Calculated properties

Compound & Method & Remark & Result \\
\hline
gas-phase ligand exchange Ni(CH2CHCH2)Cp + In(CH3)3 → Ni(CH3)Cp + In(CH2CHCH2)(CH3)2 & collision-limit rate theory on ωB97M-V//ωB97X-D3(BJ) & not checked against measurements; no saddle was found, and the real rate may be far lower; one step's saddle wasn't found in DFT; needs a change of spin, so may be far slower; another path, which needs no crossing of spins, may set the rate & log10 of the upper-bound rate coefficient in cm³/(molecule·s) at the high-pressure limit (HPL) for the triplet route at 100 °C -21.8; log10 of the upper-bound rate coefficient in cm³/(molecule·s) at the high-pressure limit (HPL) for the triplet route at 200 °C -18.8; log10 of the upper-bound rate coefficient in cm³/(molecule·s) at the high-pressure limit (HPL) for the triplet route at 300 °C -16.8; log10 of the upper-bound rate coefficient in cm³/(molecule·s) at the high-pressure limit (HPL) for the triplet route at 400 °C -15.4 \\
gas-phase reaction of ScBr$_{3}$ with Al(N(CH$_{3}$)$_{2}$)3 giving Sc(N(CH$_{3}$)$_{2}$)Br$_{2}$ and Al(N(CH$_{3}$)$_{2}$)2Br by ligand exchange & collision theory for hard spheres 5 Å across & not checked against measurements; no saddle was found, and the real rate may be far lower; the pair may be trapped as a complex & log10 of the upper-bound bimolecular rate constant in cm³/(molecule·s) at 100 °C (high-pressure limit) -9.7; log10 of the upper-bound bimolecular rate constant in cm³/(molecule·s) at 200 °C (high-pressure limit) -9.6; log10 of the upper-bound bimolecular rate constant in cm³/(molecule·s) at 300 °C (high-pressure limit) -9.6; log10 of the upper-bound bimolecular rate constant in cm³/(molecule·s) at 400 °C (high-pressure limit) -9.5 \\
protolytic elimination of HF from InF$_{3}$ + H$_{2}$O$_{2}$ to form In(OOH)F$_{2}$ in the gas phase & collision-limit rate theory on PBE0-D3(BJ)//ωB97X-D3(BJ) & the same calculation in ωB97M-V missed its lab check on rates; no saddle was found, and the real rate may be far lower & log10 of the upper-bound bimolecular rate constant in cm³/(molecule·s) at 100 °C (high-pressure limit) -13.0; log10 of the upper-bound bimolecular rate constant in cm³/(molecule·s) at 200 °C (high-pressure limit) -12.2; log10 of the upper-bound bimolecular rate constant in cm³/(molecule·s) at 300 °C (high-pressure limit) -11.7; log10 of the upper-bound bimolecular rate constant in cm³/(molecule·s) at 400 °C (high-pressure limit) -11.3 \\
gas-phase ligand exchange between SnCl$_{2}$ and In(CH$_{3}$)$_{3}$ to form Sn(CH$_{3}$)Cl and In(CH$_{3}$)$_{2}$Cl & collision-limit rate theory on CCSD(T)//ωB97X-D3(BJ) & not checked against measurements; no saddle was found, and the real rate may be far lower & log10 of the upper-bound bimolecular rate constant in cm³/(molecule·s) at 100 °C (high-pressure limit) -9.7; log10 of the upper-bound bimolecular rate constant in cm³/(molecule·s) at 200 °C (high-pressure limit) -9.6; log10 of the upper-bound bimolecular rate constant in cm³/(molecule·s) at 300 °C (high-pressure limit) -9.6; log10 of the upper-bound bimolecular rate constant in cm³/(molecule·s) at 400 °C (high-pressure limit) -9.6 \\